First-principles data

Q: What does r²SCAN give for CaMgIn2 [No. 123]?
A: The colour CIELAB (L*) is 90, the colour CIELAB (a*) is 0.00, the colour CIELAB (b*) is 2 and the colour CIELAB (C*) is 2.

Q: What does r²SCAN give for Nb2W5 [No. 166]?
A: The colour CIELAB (L*) is 80, the colour CIELAB (a*) is 1, the colour CIELAB (b*) is 3 and the colour CIELAB (C*) is 3.

Q: What does r²SCAN give for ZrRhAg2 [I4/mmm]?
A: The colour CIELAB (L*) is 79, the colour CIELAB (a*) is -1, the colour CIELAB (b*) is -5 and the colour CIELAB (C*) is 5.

Task: estimate the r²SCAN result for W2Rh5Pt5 [No. 12].
Answer: colour CIELAB (L*) 87, colour CIELAB (a*) 0.00, colour CIELAB (b*) 0.00 and colour CIELAB (C*) 1

Q: What does r²SCAN give for Mg8RuAg2 [No. 12]?
A: The colour CIELAB (L*) is 85, the colour CIELAB (a*) is -1, the colour CIELAB (b*) is -1 and the colour CIELAB (C*) is 1.

Task: estimate the r²SCAN result for Sr2Cu3ZnGa4 [No. 115].
Answer: colour CIELAB (L*) 86, colour CIELAB (a*) 0.00, colour CIELAB (b*) 5 and colour CIELAB (C*) 5

Task: estimate the r²SCAN result for NiPdAl2 [P4/mmm].
Answer: colour CIELAB (L*) 63, colour CIELAB (a*) 12, colour CIELAB (b*) -9 and colour CIELAB (C*) 15

Task: estimate the r²SCAN result for Mg2Co3Cu [No. 166].
Answer: colour CIELAB (L*) 81, colour CIELAB (a*) 3, colour CIELAB (b*) 2 and colour CIELAB (C*) 4

Q: What does r²SCAN give for In2AsSe [No. 166]?
A: The colour CIELAB (L*) is 69, the colour CIELAB (a*) is -4, the colour CIELAB (b*) is -14 and the colour CIELAB (C*) is 14.

Q: What does r²SCAN give for ordered Rh2ZnSn0.5Si0.5 [No. 123]?
A: The colour CIELAB (L*) is 75, the colour CIELAB (a*) is 2, the colour CIELAB (b*) is 0.00 and the colour CIELAB (C*) is 2.

Task: estimate the r²SCAN result for ZrPd4Au3 [No. 139].
Answer: colour CIELAB (L*) 83, colour CIELAB (a*) -2, colour CIELAB (b*) 2 and colour CIELAB (C*) 3

Task: estimate the r²SCAN result for Rh8Pt2Al [No. 12].
Answer: colour CIELAB (L*) 91, colour CIELAB (a*) 0.00, colour CIELAB (b*) 4 and colour CIELAB (C*) 4

Task: estimate the r²SCAN result for Cr3Ni [No. 65].
Answer: colour CIELAB (L*) 79, colour CIELAB (a*) 1, colour CIELAB (b*) -1 and colour CIELAB (C*) 1

Q: What does r²SCAN give for ordered Ca2Mg0.5Zn2.5 [No. 123]?
A: The colour CIELAB (L*) is 81, the colour CIELAB (a*) is 2, the colour CIELAB (b*) is -3 and the colour CIELAB (C*) is 4.

Task: estimate the r²SCAN result for PdPtAgSn [F-43m].
Answer: colour CIELAB (L*) 76, colour CIELAB (a*) -1, colour CIELAB (b*) 21 and colour CIELAB (C*) 22

Q: What does r²SCAN give for ScPt2ZnGa2 [No. 164]?
A: The colour CIELAB (L*) is 76, the colour CIELAB (a*) is 2, the colour CIELAB (b*) is 5 and the colour CIELAB (C*) is 6.

Task: estimate the r²SCAN result for Pd8SbAs2 [No. 12].
Answer: colour CIELAB (L*) 78, colour CIELAB (a*) 1, colour CIELAB (b*) 9 and colour CIELAB (C*) 9

Task: estimate the r²SCAN result for MgPd5 [No. 12].
Answer: colour CIELAB (L*) 83, colour CIELAB (a*) 1, colour CIELAB (b*) 4 and colour CIELAB (C*) 4

Q: What does r²SCAN give for ZrTi2SnC [No. 123]?
A: The colour CIELAB (L*) is 75, the colour CIELAB (a*) is -3, the colour CIELAB (b*) is 3 and the colour CIELAB (C*) is 4.

Task: estimate the r²SCAN result for Mo3Pd2N [P4132].
Answer: colour CIELAB (L*) 85, colour CIELAB (a*) 1, colour CIELAB (b*) 1 and colour CIELAB (C*) 1

Task: estimate the r²SCAN result for Ag6Au5Sb [No. 12].
Answer: colour CIELAB (L*) 88, colour CIELAB (a*) 1, colour CIELAB (b*) 10 and colour CIELAB (C*) 10

Q: What does r2SCAN+rVV10 give for NiGe4 [No. 123]?
A: The colour CIELAB (L*) is 85, the colour CIELAB (a*) is -3, the colour CIELAB (b*) is 2 and the colour CIELAB (C*) is 4.

Task: estimate the r²SCAN result for YbZrAs2 [No. 166].
Answer: colour CIELAB (L*) 70, colour CIELAB (a*) -3, colour CIELAB (b*) 5 and colour CIELAB (C*) 6

Task: estimate the r²SCAN result for ScZrAs2 [No. 141].
Answer: colour CIELAB (L*) 67, colour CIELAB (a*) -1, colour CIELAB (b*) -4 and colour CIELAB (C*) 4